DFT results

r²SCAN+rVV10 run on parallel bilayer of BN with its upper layer shifted 5/12 of the cell's long diagonal from Ab Ab stacking, at -2% biaxial strain, sites lettered from the bottom, anions in capitals, Ab Bc is at 1/3 (remark: not checked against measurements) finished: energy relative to Ab Bc stacking = 2.28 meV per unit cell, interlayer spacing d (between the facing atomic planes) = 3.307 angstrom, electrostatic potential jump from the vacuum below to the vacuum above = 71.6 mV
r²SCAN+rVV10 run on amorphous SiO2, reaction Si-O + CH3OH → Si-OCH3 + H-O of one molecule with one Si-O bond, at one 1.63 Å bond picked for a low transition state, with the attacked Si bonded to 4 O, and the leaving O to 2 Si at an angle of 125° to the bond, before the molecule comes (remark: a learned potential made the glass) finished: net atomic charge on the attacked Si (Bader) = 3.25 e, atoms-in-molecules (AIM) net charge of the leaving oxygen = -1.62 e
RPBE on r²SCAN geometries run on NiAl (nickel monoaluminide) (Pm-3m), Ag impurity, rich limits from the elemental reference phases or the onset of spontaneous vacancy formation, neglecting secondary compound phases (remark: the same calculation in r2SCAN missed its lab check) finished: equilibrium activation energy Q for diffusion via Al vacancies in the Ni-rich limit, measured from its lowest-energy site = 2.52 eV, activation energy for Al-vacancy-mediated diffusion at equilibrium under Al-rich conditions, referenced to the most stable site = 4.43 eV
DFT (r2SCAN) run on low-density a-InGaZnO4 (ρ = 4.75 g/cm³), O atom (bonded to 1 In, 1 Ga and 1 Zn; 3.68 Å from the defect) at interstitial H (charge +1; as a hydroxyl; nearest metals In at 2.6 Å, In at 2.6 Å, Zn at 3.7 Å, Zn at 3.7 Å and Zn at 3.8 Å) (remark: such values missed their lab check; a learned potential made the glass) finished: C_Q (e²qQ/h) of ¹⁷O = 5.90 MHz, electric field gradient asymmetry parameter = 0.29